Calculated properties

Crystal	Symmetry	System	expt.	Functional	Remark	Result
free-standing ZrO2 slab (parent phase: polar orthorhombic Pca21, orientation: (111), cation layers: 5)	-	polar c axis, 1 O replaced by N on the positive surface and 1 by F on the negative surface per 46 Å² cell	-	one-shot HSE06 on r²SCAN+rVV10 orbitals and geometries	not checked against measurements	surface formation energy (mean of both faces, relative to the crystal and free HF and NH3 and H2O at 0 K) 1.2 J/m²; energy relative to the bulk monoclinic (P21/c) phase and free HF and NH3 and H2O at 0 K 419.3 meV per cation; ΔE_bulk of the parent phase relative to the m-phase (P21/c) 62.4 meV per cation; energy change from the bare film (per pair of charges put on the faces, taking up HF and NH3 and giving off H2O, negative if favorable) 0.025 eV; change in ionization potential relative to the bare film (from the bulk VBM, averaged over both surfaces) -0.44 eV
free-standing HfO2 slab (parent phase: polar orthorhombic Pca21, orientation: (011), cation layers: 8)	-	polar axis c, in-plane lattice relaxed, with areas as cut, with 1 × (OH⁻ added on the positive face and H⁺ added on the negative face) per 37 Å² cell	-	r²SCAN on r²SCAN+rVV10 geometries	not checked against measurements	surface formation energy (mean of both faces, relative to the crystal and free H2O at 0 K) 1.2 J/m²; formation energy relative to monoclinic P21/c bulk and gas-phase H2O at 0 K 411.7 meV per cation; ΔE_bulk of the parent phase relative to the m-phase (P21/c) 61.7 meV per cation
Rh2Si	Pnma	(0 1 2) surface, outer planes as cut: Si/Rh/Rh/Rh2 at depths of 0.0/0.2/0.3/0.9 Å, axes: 5.5 × 3.9 × 7.4 Å	-	RPBE//rev-vdW-DF2	not checked against measurements	surface formation energy 1.8 J/m²
Ni2Si	Pnma	(1 0 2) surface, outer planes as cut: Si/Si/Si/Ni at depths of 0.0/0.1/0.2/0.4 Å, axes: 5.0 × 3.7 × 7.0 Å	-	r²SCAN+rVV10//rev-vdW-DF2	not checked against measurements	surface formation energy (at mid-range chemical potentials) 2.5 J/m²
a free-standing (001) film of 5 cation layers cut from non-polar orthorhombic (Pbcn) Hf0.5Zr0.5O2	-	indexed on a 5.0 × 5.7 × 5.2 Å cell, Hf and Zr in alternate planes, bare	-	HSE06 on r²SCAN+rVV10 geometries	not checked against measurements	surface formation energy (mean of both faces) 1.6 J/m²; energy measured from that of the bulk P21/c monoclinic structure 644.5 meV per cation; ΔE_bulk of the parent phase relative to the m-phase (P21/c) 84.5 meV per cation; magnitude of the vacuum-level offset between the two faces 0.00 eV
unsupported ultrathin film of rutile-phase TiO2 (P42/mnm) consisting of 6 cation planes parallel to (101)	-	(2×1) cell, peroxide-type oxygen coverage of 2 added O per 50 Å² on each side	-	r²SCAN+rVV10	not checked against measurements	surface formation energy (mean of both faces, relative to the crystal and free O2 at 0 K) 1.6 J/m²; adsorption energy per O atom as peroxide, relative to the bare film and O2 (negative if favorable) 0.204 eV; magnitude of the vacuum-level offset between the two faces 0.00 eV; change in ionization potential relative to the bare film (from the bulk VBM, averaged over both surfaces) 0.48 eV
AlNi	Pm-3m	(3 2 0) surface, off-axis (110), non-reconstructed, step termination of second-lowest PBEsol energy at midpoint μ, min. coordination 8 at Ni, Al deficiency of 0.5 atoms/period after accounting for bulk and terraces	-	LDA on rescaled PBEsol geometries	not checked against measurements	surface formation energy (chemical potentials midway between the pure elements' limits) 2.4 J/m²
PtSi	Pnma	(2 0 1) surface, outer planes as cut: Si/Pt/Pt/Si at depths of 0.0/0.1/1.1/1.2 Å, axes: 5.7 × 3.6 × 6.0 Å	-	RPBE//rev-vdW-DF2	not checked against measurements	surface formation energy 1.3 J/m²
unsupported GaN(100) film (NaCl structure, Fm-3m, 9 cation layers)	-	without adsorbed species	-	r²SCAN+rVV10	not checked against measurements	surface formation energy (mean of both faces) 1.4 J/m²; relative energy (bulk P63mc wurtzite taken as zero) 1040.7 meV per cation; energy of the crystal that it was cut from relative to the bulk wurtzite (P63mc) phase 867.8 meV per cation; magnitude of the vacuum-level offset between the two faces 0.00 eV
Al	Fm-3m	(3 3 5) surface, unreconstructed (111) vicinal	Al (fcc, Fm-3m): mean surface energy = 1.169 J/m² (polycrystal, ultrasonic measurement)	RPBE on rescaled PBEsol geometries	not checked against measurements	surface formation energy 0.9 J/m²